At the r2SCAN level, the (10-11) facet of Mn<sub>3</sub>Sn<sub>2</sub>Ge (No. 191) (terminated by half a plane of Mn over Sn) shows a moment within spheres of topmost atoms (Mn) of 3.91 μB.
According to r2SCAN, the (001) surface of Cr3B4 (Immm) (ending in Cr over B) has a moment within spheres of topmost atoms (Cr) of 2.59 μB.
At the r2SCAN level, the (10-10) facet of WFe<sub>2</sub> (No. 194) (terminated by W<sub>2</sub>Fe over 2 Fe) shows a moment within spheres of topmost atoms (Fe) of 3.14 μB.
According to r2SCAN, the (110) facet of C15 Laves phase CeIr<sub>2</sub> (terminated by half a plane of CeIr over Ir) has a moment within spheres of topmost atoms (Ce) of 0.85 μB.
At the r2SCAN level, the (100) surface of Gd2AlGe2 (C2/c) (ending in Gd over Ge) shows a moment within spheres of topmost atoms (Gd) of 7.11 μB.
According to r2SCAN+U, the (011) surface of Cs2CrH4F10 (P21/c) (ending in HF (out of HF2) over F (out of HF2) and CsH2F) has a moment within spheres of topmost atoms (Cr) of 1.61 μB.
At the r2SCAN level, the (001) surface of Gd3RuO7 (Cmcm) (ending in half a plane of O over half a plane of GdRu, half a plane of O and Gd2O3) shows a moment within spheres of topmost atoms (Gd) of 6.82 μB and a moment within spheres of topmost atoms (Ru) of 1.44 μB.
At the r2SCAN+U level, the (101) facet of Sr<sub>2</sub>MnTeO<sub>6</sub> (No. 87) (terminated by half a plane of Mn over O) shows a moment within spheres of topmost atoms (Mn) of 3.80 μB.
According to r2SCAN+U, the (110) facet of NiSb<sub>2</sub>F<sub>8</sub> (No. 15) (terminated by 2 F over Sb) has a moment within spheres of topmost atoms (Ni) of 1.74 μB.
According to r2SCAN, the (100) facet of La<sub>3</sub>Mn<sub>4</sub>Sn<sub>4</sub> (No. 71) (terminated by La<sub>3</sub>Mn<sub>4</sub>Sn<sub>4</sub> over La<sub>3</sub>Mn<sub>4</sub>Sn<sub>4</sub>) has a moment within spheres of topmost atoms (Mn) of 4.21 μB.
According to r2SCAN+U, the (11-1) facet of AgNi(CO<sub>3</sub>)<sub>2</sub> (No. 15) (terminated by 2 O over C) has a moment within spheres of topmost atoms (Ni) of 1.67 μB and a moment within spheres of topmost atoms (Ag) of 0.38 μB.
According to r2SCAN, the (111) facet of Co<sub>2</sub>NbSn (No. 225) (terminated by half a plane of Sn over Co) has a moment within spheres of topmost atoms (Co) of 1.30 μB.
At the r2SCAN+rVV10 level, the (101) facet of silver(II) hexafluoroantimonate (No. 2) (terminated by 2 F over F) shows a moment within spheres of topmost atoms (Ag) of 0.60 μB.
According to r2SCAN, the (100) surface of NiIrO4 (Cmmm) (ending in O over NiIrO2) has a moment within spheres of topmost atoms (Ni) of 1.51 μB.
At the r2SCAN+rVV10 level, the (10-1) facet of C<sub>2</sub>H<sub>4</sub>CuN<sub>8</sub>O<sub>2</sub> (No. 2) (terminated by H over N) shows a moment within spheres of topmost atoms (Cu) of 0.71 μB.
According to r2SCAN, the (110) facet of Mn<sub>2</sub>CoSn<sub>3</sub> (No. 65) (terminated by half a plane of MnSn over Sn) has a moment within spheres of topmost atoms (Mn) of 3.79 μB and a moment within spheres of topmost atoms (Co) of 1.58 μB.